{"formula": "BaSeO3 (barium selenite)", "sg": "P21/m", "case": "conduction electrons", "xc": "r²SCAN + SOC", "Seebeck coefficient α for a doping density of 1e+18/cm³ at 600 K [μV/K]": -707, "Seebeck coefficient α for a doping density of 1e+19/cm³ at 600 K [μV/K]": -509, "Seebeck coefficient α for a doping density of 1e+20/cm³ at 600 K [μV/K]": -314, "Seebeck coefficient α for a doping density of 1e+21/cm³ at 600 K [μV/K]": -140}